Computed values

[HISS] interstitial H in a-InGaZnO4 at a reduced density of 5.24 g/cm³, independent structural model 6 with 168 atoms (remark: a learned potential made the glass; the activation energy is too high, to judge by measurements): activation energy for long-range migration out of the deepest trap site, charge +1 = 1.55 eV
[transition-state theory on rev-vdW-DF2//r2SCAN+rVV10] methyl-functionalized amorphous SiO2 (model of SiOCH) with 2.8 Si-CH3/nm² and 1.4 OH/nm², dichlorodimethylsilane adsorbed, 1.45 nm² of surface per supercell (remark: not checked against measurements; one patch of a glass that a learned potential made; the slab may have a lower form): Arrhenius activation energy for molecular desorption (250 °C) = 0.46 eV, 150 °C rate constant for desorption as the intact molecule, as log10(k/s⁻¹) = 10.9, 250 °C rate constant for desorption as the intact molecule, as log10(k/s⁻¹) = 12.0, 350 °C rate constant for desorption as the intact molecule, as log10(k/s⁻¹) = 12.7, 450 °C rate constant for desorption as the intact molecule, as log10(k/s⁻¹) = 13.1
[r2SCAN on r2SCAN+rVV10 geometries] clean AlN(10-10) surface, C atom (bonded to 3 H and Al) of intact adsorbed AlMe2Cl, adsorption density 1.08 nm⁻² (remark: at best metastable, as a reacted form is lower): ground-state q_Bader(C) = -0.72 e, Bader charge on C in the core-hole state, including the charge of the hole = -1.37 e, adsorbate's uptake of Bader electrons in response to core ionisation (overstates the charge transfer) = 0.15
[r2SCAN+rVV10] slab model of the orthorhombic Pca21 HfO2 (001) surface (free-standing, 6 cation layers), c as the polar axis, O exchanged for F on the negative surface and F⁻ adsorbed on the positive surface, 1 of each per 1×2 cell of area 52 Å² (remark: not checked against measurements): interlayer spacing between cation layers 1 and 2 (numbered from the positively polarized surface) = 2.472 Å, interlayer spacing between cation layers 2 and 3 (numbered from the positively polarized surface) = 2.562 Å, interlayer spacing between cation layers 3 and 4 (numbered from the positively polarized surface) = 2.534 Å, interlayer spacing between cation layers 4 and 5 (numbered from the positively polarized surface) = 2.556 Å, interlayer spacing between cation layers 5 and 6 (numbered from the positively polarized surface) = 2.534 Å
[LAK + Boltzmann transport] D513 Ni2Al3(11-20) roughened by a half-monolayer strip of its own atoms between two straight steps, inter-step distance around 13.9 Å, slab cross-section 135 Å² (remark: the same calculation in r2SCAN missed its lab check on pure metals): diffuse scattering fraction 1 - p (0 for specular scattering) = 0.345, Δρ·d per surface, thick-film limit, averaged over current directions = 10.89 μΩ cm nm, Δρ∥·t per surface in the large-thickness limit (current parallel to the steps, along [0001]) = 6.73 μΩ cm nm, thickness times the resistivity added by one surface of a thick film, for current crossing the steps along [1-100] = 15.00 μΩ cm nm
[r2SCAN+rVV10] amorphous Al2O3 with 7.2 OH per nm², H2 adsorbed on a full inhibitor layer of iodoethane (bound by EtI + H* → C2H5* + HI; 4.5 per nm²), 1.11 nm² cell (remark: one patch of a glass that a learned potential made; the slab has a lower form): shift in the slab cell's dipole moment caused by adsorption (positive end towards vacuum counted as positive) = 0.00 e Å, ZPE correction to the adsorption energy = 0.06 eV, harmonic ΔS of adsorption at 250 °C and 1 bar = -80 J/(mol K)
[DFT-LDA] 5-layer stack of MoS2 in AbA BcB AbA BaB CbC stacking, stacking notation starts at the bottom, capitals mark anions (remark: not checked against measurements): difference in mean electrostatic potential at the atomic sites (layer 2 minus layer 1, counted from the bottom) = -66.0 mV, difference in mean electrostatic potential at the atomic sites (layer 3 minus layer 2, counted from the bottom) = 78.1 mV, difference in mean electrostatic potential at the atomic sites (layer 4 minus layer 3, counted from the bottom) = 1.9 mV, difference in mean electrostatic potential at the atomic sites (layer 5 minus layer 4, counted from the bottom) = 68.7 mV
[RPBE//r2SCAN+rVV10] amorphous Si3N4 surface bearing 4.3 fluorine atoms and 4.3 NH groups per square nanometer, etch step (*N)2SiF2 + HF(g) + NH3(g) → (*N)SiF3 + *NH + NH3(g) (HF breaking the Si-N back bond, with NH3 as the proton's relay; once the site has reacted with 1 HF), fourfold-coordinated Si, initially 1.58/1.58 Å from its F neighbors and 1.72/1.74 Å from its N neighbors, 1.72 Å bond dissociates, 1.16 nm² simulation cell (remark: r2SCAN+rVV10 missed its lab check on barriers; a higher saddle may lie on the way; a lower adsorbed state, with the proton already passed, may exist; its edge-sharing tetrahedra may be unusually reactive; one patch of a glass that a learned potential made; one site of one small amorphous model; the surface is metastable, as it has a lower form): reaction barrier measured from the adsorbed initial state = 0.96 eV
[r2SCAN+rVV10] MFM capacitor at V = 0 (film: Pca21 Hf0.5Zr0.5O2 (111), both electrodes: Ru (0001)), 6 cation planes thick, ordered alloy, hcp Ru strained to fit the film, abrupt single-domain model, polarization counted from cubic fluorite, polarized from bottom to top, with one O vacancy just above cation plane 4 from the bottom (by its place in the cubic fluorite), on a site that is fourfold in the bulk, one per 45 Å², neutral cell (remark: not checked against measurements): E_f(vacancy) (vs. O2 at 0 K, uncorrected) = 6.52 eV, defect-induced Bader electron gain of the bottom electrode's own atoms = 0.03, net electrons gained by the top electrode's host atoms from the defect (QTAIM) = 0.06
[DLPNO-CCSD(T)/CBS//B3LYP-D4 plus ωB97M-V/SMD solvation] Si–Si bond breaking by HF attack on Si(OH)3-SiH3 in water (cluster model for Si), with 2 extra explicit water molecules and 1 M etchant, via an associative route (remark: this method missed its lab check): maximum Gibbs energy rise from the reactants or any minimum to a later transition state at 25 °C = 95.5 kJ mol⁻¹, log₁₀(k_TST/s⁻¹) per bond (25 °C, [etchant] = 1 M) = -3.9
[HSE06 hybrid DFT] HfZrO4 [Pc], Al on Hf's site next to C on O's site, an ordered alloy, in its lowest form at each charge (remark: the supercell may bias an open shell's anisotropy; not checked against measurements): lowest eigenvalue of the elastic dipole tensor in charge state 0 (positive for lattice expansion) = 0.3 eV, median of the three elastic dipole tensor eigenvalues for the defect with charge 0 (positive when the crystal tends to expand) = 6.4 eV, elastic dipole tensor, max. principal value (q = 0, > 0 for expansion) = 12.2 eV
[r2SCAN + Kubo-Greenwood on PBEsol geometries] CuAl2 [I4/mcm, No. 140], O atoms dispersed at random in the lattice interstices, concentration of 2.9 per 100 host sites, no thermal vibrations, isotropic average (remark: not checked against measurements): residual resistivity ρ0 = 22.2 μΩ·cm, specific residual resistivity of the defects ρ0/c = 7.8 μΩ cm per % of sites
[ωB97M-V//PBE0-D3(BJ)] the gas-phase reaction AlMe3 + HF → AlMe2F + CH4: reaction enthalpy at 298 K = -195.6 kJ mol⁻¹, ΔG (298 K, 1 bar) = -196 kJ mol⁻¹, ΔG (500 K, 1 bar) = -197 kJ mol⁻¹, ΔG (700 K, 1 bar) = -197 kJ mol⁻¹
[r2SCAN + Boltzmann transport with a constant mean free path] Ti2GaN [P6_3/mmc, No. 194], r²SCAN geometry (remark: this method missed its lab check): ordinary RH at 295 K (H ∥ a, low-field limit, negative if electron-like) = -2.68 ×10⁻¹⁰ m³/C, ordinary Hall coefficient R0 in the low-field limit (T = 295 K, H ∥ c, negative for electrons) = -3.80 ×10⁻¹⁰ m³/C, directionally averaged low-field Hall coefficient R0 at T = 295 K = -3.06 ×10⁻¹⁰ m³/C
[HSE06-D3(BJ)//r2SCAN+rVV10] H-terminated Si(100)-(2×1) with one H per dimer atom, reaction Si-H* + Si2Cl6 → Si-Cl* + SiH(SiCl3)Cl2 (ligand's swap with surface hydrogen; SiCl3 = trichlorosilyl), simulation box cross-sectional area: 1.18 nm2 (remark: its k-points omit Γ, so the gap may be too wide): slab ε_LUMO referenced to the vacuum level (after the step, any evolved gas removed) = -3.62 eV
[CCSD(T)//ωB97X-D3(BJ)] SiHBr⁻ + H dissociation channel of electron attachment to an isolated SiH2Br molecule (remark: not checked against measurements): thermochemical reaction threshold ΔE(0 K) = 1.19 eV
[DLPNO-CCSD(T)/CBS//B3LYP-D4 plus ωB97M-V/SMD solvation] reaction of HF with Si(OSiH3)(OH)2–OH (model compound for SiO2) that cleaves the Si–O linkage in aqueous solution, with 3 extra explicit water molecules and 1 M etchant, via an associative route (remark: this method missed its lab check): Gibbs free energy change from the isolated reactants to transition state 3 (silicon–oxygen bond scission) at 25 °C = 30.1 kJ mol⁻¹, Gibbs free energy of the product complex relative to the separated reactants at 25 °C = -5.2 kJ mol⁻¹
[DFT-LDA] a 3-layer stack of WS2 in AbA BcB CaC stacking, sites lettered from the bottom, anions in capitals, in an applied vertical field D/ε0, positive upward, atoms held fixed (remark: not checked against measurements): clamped-ion out-of-plane polarizability per unit area over ε_0 (derivative of the potential step with respect to the field) = 15.52 Å
[DD-PBE0] interstitial oxygen in amorphous indium gallium zinc oxide (In:Ga:Zn = 2:1:3), at a site where it rests at charge 0 as a peroxide ion, with O bonded to Zn at 1.95 Å, Zn at 2.13 Å, In at 2.24 Å, and O bonded to Zn at 2.02 Å, Ga at 2.16 Å, Zn at 2.47 Å (remark: a learned potential made the glass; not checked against measurements, and a related check on crystals missed; a single hole may be bound too weakly; one site in one model; a lower form of another sort isn't counted): acceptor level (0/1-) below Ec = 0.24 eV, acceptor level (0/1-) above Ev = 2.76 eV
[one-shot HSE06 on r2SCAN+rVV10 orbitals and geometries] a free-standing (100) film of 3 cation layers cut from rutile (P42/mnm) TiO2, bare (remark: not checked against measurements; one-shot gaps come out too wide in this compound; the k-mesh can miss a band edge): electron affinity averaged over both surfaces = 4.64 eV, calculated Eg (counting any surface states) = 4.2 eV
[HSE06 on r2SCAN geometries] In-Ga-Zn oxide (amorphous, 3:1:2 metal atomic ratio), In atom (bonded to 5 O at 2.09 to 2.23 Å), pristine, quenched model 1 (remark: such values missed their lab check, which had only other elements; a learned potential made the glass): QCC C_Q for In-115 = 290 MHz
[scalar-relativistic r2SCAN] pair of neutral Ne and Mg atoms in vacuum, lowest-energy electronic solution found: highest occupied orbital eigenvalue εH at 0.8 Å = -3.84 eV, highest occupied orbital eigenvalue εH at 0.9 Å = -4.23 eV, highest occupied orbital eigenvalue εH at 1 Å = -4.17 eV, highest occupied orbital eigenvalue εH at 1.1 Å = -4.14 eV, highest occupied orbital eigenvalue εH at 1.2 Å = -4.13 eV, highest occupied orbital eigenvalue εH at 1.3 Å = -4.12 eV
[RPBE] a 6-atom Ni cluster on bare θ-TaN(0001), ending in Ta, unreacted with the surface (remark: the same calculation in r2SCAN+rVV10 missed its lab check): energy of the heaped or upright form less the flat-lying form = 1.83 eV
[PBEsol on r2SCAN+rVV10 geometries] a (001) superlattice of perovskite SrTiO3 and BaTiO3, 3 and 1 cation planes in turn, stress-free, space group Cm, pseudocubic axes a ≤ b (remark: not checked against measurements; its symmetry isn't settled): average Born effective charge of Sr along the a axis = 2.56 e, ⟨Z*bb⟩ of Sr = 2.56 e, mean Sr Born charge Z* parallel to the c axis = 2.58 e, average Born effective charge of Ba along the a axis = 2.80 e, ⟨Z*bb⟩ of Ba = 2.80 e, mean Ba Born charge Z* parallel to the c axis = 2.73 e
[PBEsol with a finer k-mesh on r2SCAN+rVV10 geometries] a shorted capacitor of wurtzite AlN (0001) between Pt(001) electrodes, 8 cation planes thick, fcc Pt strained to fit the film, abrupt single-domain model (remark: the same calculation in r2SCAN+rVV10 missed its lab check; includes any change in the interface's bonding): n-type Schottky barrier for P away from the electrode relative to P toward it = -0.13 eV
[scalar-relativistic r2SCAN] an isolated pair of neutral Si and Ru atoms, lowest electronic state found, the interaction energy over the bare nuclei's repulsion (remark: not checked against measurements): screening function φ(1.8 Å) = -0.000557, screening function φ(2 Å) = -0.000893
[r2SCAN meta-GGA] interstitial O in amorphous In-Ga-Zn oxide (In:Ga:Zn = 10:1:1), at a site where it rests at charge 0 as a peroxide ion, with O bonded to Zn at 2.00 Å, In at 2.14 Å, and O bonded to In at 2.17 Å, In at 2.41 Å, Fermi level at the conduction band minimum, against ½O2 (remark: a learned potential made the glass; not checked against measurements, and a related check on crystals missed; one site in one model): formation energy in charge state 0 = 0.59 eV, formation energy in charge state -2 = -0.37 eV
[PW6B95-D3(BJ)//ωB97X-D3(BJ)] gas-phase reaction MoH2Cp2 + SiH3OH → MoH(OSiH3)Cp2 + H2, second reactant: a molecular model of a lone silanol, in its smallest model; surface modeled: silica (remark: not checked against measurements): enthalpic barrier at 298 K from infinitely separated reactants along the singlet reaction path = 168.5 kJ mol⁻¹
[rev-vdW-DF2] clean W(110), ordered monolayer of the phosphonic acid C12H24F3O3P (R-PO(OH)2 → RPO3H* + ½ H2, R = 12,12,12-trifluorododecyl), grafting density 4.72 molecules/nm², 1 per simulation cell (remark: this kind of calculation missed its lab check; such tilts were far too large): tail-group tilt (from surface normal) = 33 degrees
[LAK on r2SCAN geometries] amorphous In-Ga-Zn oxide (In:Ga:Zn = 1:2:1), O atom (bonded to 1 In, 2 Ga and 1 Zn; 2.48 Å from the defect) at an O vacancy holding one H (charge +1; as H on metal; the missing O was bonded to 1 Ga and 3 Zn; nearest metals Zn at 1.7 Å, Zn at 1.9 Å, Zn at 2.1 Å, Ga at 2.7 Å and In at 3.5 Å) (remark: such values missed their lab check; a learned potential made the glass; the sign means little, as η is near 1): ¹⁷O NMR quadrupolar coupling parameter C_Q = -2.33 MHz
[ωB97M-V without VV10//ωB97X-D3(BJ)] gaseous Sn(iPr)(NMe2)2, name: bis(dimethylamido)(isopropyl)tin (remark: not checked against measurements): mean static electronic polarisability = 24.2 Å³
[optB88-vdW//rev-vdW-DF2] SiHN(CH3)2(a) → N(CH3)2(a) + SiH(a) at the Si-terminated TaSi2(10-12) surface (remark: the same calculation in rev-vdW-DF2 missed its lab check): forward activation barrier from the adsorbed reactant = 0.27 eV